Computed values

[rev-vdW-DF2] step from cyclo[C(CH2CH2)CH(O)CHCHCHCH]* and O* (initial state) to cyclo[C(CH2CH)CH(O)CHCHCHCH]* and OH* (final state) on the Ru(10-11) facet (remark: this method missed its lab check): activation barrier from the separately adsorbed reactants = 1.26 eV
[RPBE//rev-vdW-DF2] reaction of adsorbed Al(CH3)2 with adsorbed MoO2Cl2 to form adsorbed Al(CH3)2Cl and MoO2Cl on Mo(111) (remark: a lower minimum lies just before the saddle): activation barrier from the separately adsorbed reactants = 0.09 eV